First-principles data

When the (10-11) surface of V2S3 [R-3c] (4.6 Å film) is calculated with DFT-r2SCAN (remark: doubtful), the surface formation energy is 0.34 J m-2. We ran DFT-HSE06 on the (100) surface of Ba2ZnBi2 [Cmc21] (4.9 Å film) (remark: doubtful: it includes the strain energy of another functional's geometry) and found that its surface formation energy is 0.48 J m-2. When Al4Sc4SO11 [P1] (close dopant pair) is calculated with RS-DDH, the calculated largest gap near E_F is 5.480 eV and the calculated gap between the highest occupied and lowest unoccupied levels is 5.480 eV. When a neutral Rh antisite on the Al site (RhAl) in Al3PdRh2Hf3 [P31m] (27-site supercell, all Δμ = 0 relative to the elemental phases) is calculated with DFT-HSE06 (remark: doubtful: it includes the strain energy of another functional's geometry), the formation energy E_f is 0.49 eV. We ran DFT-r2SCAN on NiLa3Si3(010) surface [Imm2] (8.7 Å thin film) and found that its electronic density of states near the Fermi level (within about 0.2 eV) is 0.959 states/eV per atom. We ran HSE12+SOC on Ta2NbHfC4 [P-1] and found that its electronic density of states near the Fermi level (within about 0.4 eV) is 0.240 states/eV per atom. We ran DFT-HSE06 on a neutral Ti vacancy (VTi) (site 3 of 3) in Ti2SrO5 [C2] (48-site supercell, all Δμ = 0 relative to the elemental phases) and found that its formation energy E_f is 14.83 eV. We ran DFT-r2SCAN on Hf2O [Pnnm] and found that its electronic density of states near the Fermi level (within about 0.4 eV) is 0.320 states/eV per atom. When GaZnRhIr(110) surface [F-43m] (4.2 Å thin film) is calculated with DFT-HSE06, the work function Φ is 4.83 eV. When substitutional Cr on the Zn site (CrZn) in stannite-type ZnCu2GeTe4 (1 out of 4) is calculated with DFT-HSE06 (remark: doubtful: it includes the strain energy of another functional's geometry), the energy of substitution is 0.80 eV. When substitutional Br on the Cl site (BrCl) (3-fold site) in AgNaCl6 [P-1] (1 out of 24) is calculated with r²SCAN+D3(BJ), the energy of substitution is 0.18 eV. We ran DFT-HSE06 on a neutral N vacancy (VN) (3-fold site) in Hf3SrN4 [P63/mmc] (48-site supercell, all Δμ = 0 relative to the elemental phases) (remark: doubtful: it includes the strain energy of another functional's geometry) and found that its formation energy E_f is 3.90 eV. When Rh3Ta(0001) surface [P63/mmc] (6.6 Å thin film) is calculated with r²SCAN+D3(BJ), the surface formation energy is 3.14 J m-2. When a sheet of MoSSe [R3m] (4 layers) is calculated with MS1 (remark: doubtful), the electron effective mass m* is 0.69 m0. We ran WC on TiSiC2(010) surface [Pmc21] (11.9 Å thin film) and found that its E_vac − E_CBM is 3.43 eV. We ran rVV10 on TaVCSe2 [P3m1] and found that its E_f is -0.66 eV atom⁻¹. When Ir2TaYSb2 [Pmn21] is calculated with r²SCAN+rVV10, the calculated minimum direct band gap is 1.383 eV. When a neutral I vacancy (VI) in Cd4AsSe2I [I-42m] (32-site supercell, all Δμ = 0 relative to the elemental phases) is calculated with MS0 (remark: doubtful: it includes the strain energy of another functional's geometry), the formation energy E_f is 2.86 eV. When Ga6Te4SeS [Cm] is calculated with r²SCAN+D4, the hole effective mass (harmonic mean over directions) is 0.502 m0. When the (100) surface of ZrNb2N [P4/nmm] (9.8 Å film) is calculated with DFT (LDA), the electronic density of states near the Fermi level (within about 0.2 eV) is 0.904 states/eV per atom. We ran DFT-PBEsol on Ag2BeSiTeSe3 [P1] and found that its average volume per atom is 23.1 Å^3/atom. When substitutional Pt on the Nb site (PtNb) in AlNb2C MAX phase (1 out of 16) is calculated with r²SCAN+SOC, the electronic density of states near the Fermi level (within about 0.4 eV) is 0.369 states/eV per atom. We ran DFT-PBEsol on a neutral N vacancy (VN) (site 4 of 5) in ordered In0.8Al0.2N [Cm] (30-site supercell, all Δμ = 0 relative to the elemental phases) and found that its formation energy E_f is 1.43 eV. We ran DFT-HSE06 on Pd4Te(110) surface [P-421c] (7.6 Å thin film) and found that its electronic density of states near the Fermi level (within about 0.2 eV) is 0.447 states/eV per atom. We ran PET-OMat-S (machine-learned potential) on Ni2RhFe(100) surface [I4/mmm] (7.1 Å thin film) and found that its surface formation energy is 2.30 J m-2. When ZrMgSb(001) surface [P4/nmm] (14.7 Å thin film) is calculated with DFT (LDA), the calculated band-gap energy is 0.00 eV. We ran AM05 on ordered In0.6Ga0.4As0.2Sb0.8(100) surface [Imm2] (8.9 Å thin film) (remark: doubtful: it includes the strain energy of another functional's geometry) and found that its surface formation energy is 0.45 J m-2. When a neutral O vacancy (VO) (site 3 of 5) in ordered Hf0.5Zr0.5O2 [I41md] (cell size N_atoms = 48) is calculated with DFT-r2SCAN (remark: doubtful: the result may have an error that comes from the set-up or the analysis), the mean radial displacement of the defect's first coordination shell (positive outward) is -0.065 angstrom. We ran DFT-PBEsol on a neutral Cu vacancy in Ca4IrCu [C2/c] (24-atom cell, from the pure elements) and found that its formation energy E_f is 0.11 eV. When a 2D form of tolbachite (copper(II) chloride) (2-layer stack) is calculated with DFT (LDA), the total magnetic moment per atom is 0.07 Bohr magnetons per atom. We ran DFT-HSE06 on ordered Al0.75Ga0.25PS3Se [P1] and found that its calculated band-gap energy is 3.10 eV. We ran BEEF-vdW on a neutral O interstitial in TiNbWN3 [P-6] (36-atom cell, from the pure elements) (remark: doubtful: it includes the strain energy of another functional's geometry) and found that its formation energy E_f is 4.58 eV.